Simulation summary

At the r²SCAN level, trigonal Mn2N (P-31m) shows a ρ of 6.888 g/cm^3, an average nearest-neighbor distance of 1.958 Å, a lattice parameter a of 4.866 Å, a c-axis length of 4.369 Å and a mean Mn-site bond distance (CN = 3) of 1.960 Å. Experiment gives Mn2N (phase not stated) a density of 6.51 g/cm³ (X-ray).
According to LDA, tetragonal RbMgAs (P4/nmm) (constrained to the RbMgSb lattice) has an average electron effective mass of 0.10 m_e.